Simulation summary

Crystal  Symmetry  System  Functional  Result
Cd2Hg3STe4  Cm, #8  -0.8% [010] uniaxial strain  DFT (LDA)  E_strained − E_unstrained 0.282 meV atom⁻¹; applied uniaxial stress (σ > 0 for tension) -0.355 GPa
2H-tungsten diselenide  -  -1% [0001] uniaxial strain  r2SCAN+rVV10  E_strained − E_unstrained 0.388 meV atom⁻¹; applied uniaxial stress (σ > 0 for tension) -0.516 GPa
MgRh5  P-62m, #189  -1% isotropic strain within the (0001) plane  MACE-MPA-0 (machine-learned potential)  E_strained − E_unstrained 3.608 meV atom⁻¹; ⟨σ_∥⟩ (tension positive) -4.158 GPa
Zr2N2Se  P63/mmc, #194  +0.5% isotropic strain within the (0001) plane  DFT-PBEsol  E_strained − E_unstrained 0.768 meV atom⁻¹; ⟨σ_∥⟩ (tension positive) 1.631 GPa